DFT results

DFT (r2SCAN) predicts that the hafnium antimonide Hf5Sb3 in Pnma has a first-neighbor distance r(Hf–Sb) of 2.81 Å.

DFT (r2SCAN) predicts that the tantalum gallium germanide Ta5GaGe2 in I4/mcm has a minimum Ga–Ga interatomic distance of 2.57 Å, a minimum Ta–Ta interatomic distance of 2.57 Å and a first-neighbor distance r(Ta–Ge) of 2.69 Å.

r2SCAN+U gives the barium cobalt ruthenium oxide Ba3CoRu2O9 in P-3m1 a first-neighbor distance r(Ru–O) of 1.92 Å, a first-neighbor distance r(Co–O) of 2.10 Å and a first-neighbor distance r(Ba–O) of 2.84 Å.

r2SCAN+rVV10 predicts that the sodium actinium bismuth telluride Na3AcBi2Te6 in C2/m has a first-neighbor distance r(Bi–Te) of 3.14 Å, a first-neighbor distance r(Na–Te) of 3.15 Å and a first-neighbor distance r(Ac–Te) of 3.31 Å.

r2SCAN+rVV10 gives Ag3BO3 in P6_3/mmc a first-neighbor distance r(B–O) of 1.37 Å and a first-neighbor distance r(Ag–O) of 2.19 Å.

DFT (r2SCAN) gives the actinium aluminum plutonium oxide AcAlPuO6 in P312 a first-neighbor distance r(Al–O) of 1.93 Å, a first-neighbor distance r(Pu–O) of 2.06 Å and a first-neighbor distance r(Ac–O) of 2.54 Å.

DFT (r2SCAN) gives the scandium tin phosphide Sc5Sn3P in P6_3/mcm a first-neighbor distance r(Sc–P) of 2.58 Å and a first-neighbor distance r(Sc–Sn) of 2.99 Å.

DFT (r2SCAN) predicts that the barium zinc vanadium oxide Ba2ZnV2O8 in P2_1/c has a first-neighbor distance r(V–O) of 1.67 Å, a first-neighbor distance r(Zn–O) of 1.94 Å and a first-neighbor distance r(Ba–O) of 2.63 Å.

DFT (r2SCAN) predicts that VFeIr2 in P4/mmm has a first-neighbor distance r(Fe–Ir) of 2.64 Å and a first-neighbor distance r(V–Ir) of 2.64 Å.

DFT (r2SCAN) predicts that AmCaMgNbO6 in Pc has a first-neighbor distance r(Nb–O) of 1.97 Å, a first-neighbor distance r(Mg–O) of 2.06 Å, a first-neighbor distance r(Am–O) of 2.31 Å and a first-neighbor distance r(Ca–O) of 2.35 Å.

r2SCAN+rVV10 gives C15H10BrClO3S in P-1 a first-neighbor distance r(C–H) of 1.08 Å, a first-neighbor distance r(C–O) of 1.36 Å, a minimum C–C interatomic distance of 1.37 Å, a first-neighbor distance r(O–S) of 1.44 Å, a first-neighbor distance r(C–Cl) of 1.74 Å and a first-neighbor distance r(C–Br) of 1.89 Å.

r2SCAN+rVV10 gives the thallium osmium chloride Tl2OsCl6 in I4/mmm a first-neighbor distance r(Os–Cl) of 2.30 Å and a first-neighbor distance r(Tl–Cl) of 3.39 Å.